Calculated properties

Within r2SCAN meta-GGA, rhombohedral BaO3Sb in R-3 ((11-20) plane strained biaxially by -2.25%, remaining dimensions unchanged) is found to have a minimum optical phonon frequency ω_min at the Γ point (imaginary modes negative) of 48.93 1/cm.

Within revM11, tetragonal CsKSe in P42/mmc (cell parameters taken from CsRbSe) is found to have a calculated VBM–CBM gap of 5.75 eV.

SrSnZnSb2 in Cmc21 was studied in DFT (PBEsol), where its enthalpy of formation equals -0.41 eV/atom.

Within HSE06 hybrid DFT, Ta3AlC2 in P63/mmc (+1% uniaxial strain along [1-100]) is found to have a density of electronic states g(E) within roughly 0.4 eV on either side of the Fermi level of 0.129 states/eV per atom, a strain energy per atom of 1.810 meV per atom and a uniaxial tensile stress (negative in compression) of 4.316 GPa.